Computed values

[rMS-RPBEl] C4Ta7W (space group Pm, no. 6), C(i)^{×} center, 24-atom cell, from the pure elements (remark: doubtful: it includes the strain energy of another functional's geometry): defect formation energy = -0.03 eV
[DFT (r2SCAN)] AgAu5 (space group Amm2, no. 38), v(Ag)^{×} center, 36-atom cell, Ag-rich: defect formation energy = 0.75 eV